SrGaAl in P-6m2, (10-10) surface, ending in half a plane of Sr over Ga; r2SCAN meta-GGA; work function 2.64 eV
TiW3N4 in Pm-3m, (100) surface, ending in W2N2 over TiWN2; r2SCAN meta-GGA; work function 3.42 eV
ErRh3Si2 in Imma, orthorhombic, (101) slab, top layer a half-occupied layer of Rh, then 2 Si; r2SCAN meta-GGA; work function 4.60 eV
ScMg2Rh in I4/mmm, tetragonal, (001) slab, top layer Mg, then Sc; r2SCAN meta-GGA; work function 3.09 eV
C15 Laves phase CeIr2, (100) slab, top layer 2 Ir, then Ce; r2SCAN meta-GGA; work function 4.31 eV
PbSe in Pm-3m, cubic, (110) slab, top layer PbSe, then PbSe; r²SCAN+rVV10; work function 4.57 eV
Zr3Zn3C in Fd-3m, cubic, (111) slab, top layer Zn, then 3 Zr; r2SCAN meta-GGA; work function 3.65 eV
HfRh4Al3 in R-3m, rhombohedral, (0001) slab, top layer a half-occupied layer of Hf, then Rh; r2SCAN meta-GGA; work function 3.06 eV
Sc3Zr2Co2 in C2/m, (100) surface, ending in half a plane of Sc over Sc and Zr; r2SCAN meta-GGA; work function 3.39 eV
La8Bi4SbTe3 in R-3m, (10-11) surface, ending in half a plane of La over Bi2Te2; r²SCAN+rVV10; work function 2.22 eV
NbRh2 in Cmmm, orthorhombic, (001) slab, top layer a half-occupied layer of Nb2Rh, then 3 Rh; r2SCAN meta-GGA; work function 4.05 eV
TbV4Fe8 in I4/mmm, tetragonal, (100) slab, top layer TbV2Fe2, then V; r2SCAN meta-GGA; work function 4.14 eV
MgZrZnGa in Pmmm, orthorhombic, (001) slab, top layer ZrGa, then MgZn; r2SCAN meta-GGA; work function 3.84 eV
ScZrAu2Ga2 in P-6m2, hexagonal, (10-11) slab, top layer Zr, then Ga; r2SCAN meta-GGA; work function 3.78 eV
Cr3GaC in Pm-3m, cubic, (110) slab, top layer a half-occupied layer of Cr, then CrGaC; r2SCAN meta-GGA; work function 3.51 eV
MgFeIr4Ga2 in P4/mmm, tetragonal, (100) slab, top layer FeIr2Ga, then MgIr2Ga; r2SCAN meta-GGA; work function 5.06 eV
Ti5B6 in Cmmm, orthorhombic, (010) slab, top layer Ti, then B and B; r2SCAN meta-GGA; work function 3.67 eV
LaIr2GaP in P4/nmm, (001) surface, ending in P over 2 Ir; r2SCAN meta-GGA; work function 4.74 eV
YNi3Al9 in R32, (0001) surface, ending in half a plane of Al over 3 Al and 3 Ni; r2SCAN meta-GGA; work function 4.01 eV
half-Heusler NbRuSb in F-43m, cubic, (111) slab, top layer Sb, then Ru; r2SCAN meta-GGA; work function 4.73 eV
ZrPtGa in P-62c, hexagonal, (11-22) slab, top layer Pt, then ZrPt; r2SCAN meta-GGA; work function 4.13 eV
BaNi2P4 in I4/mmm, tetragonal, (101) slab, top layer Ba, then NiP; r2SCAN meta-GGA; work function 1.53 eV
Ca2Ni12P7 in P-6, hexagonal, (10-10) slab, top layer NiP, then Ni; r2SCAN meta-GGA; work function 4.92 eV
YPtSi in Pnma, (100) surface, ending in Si over Pt; r2SCAN meta-GGA; work function 5.02 eV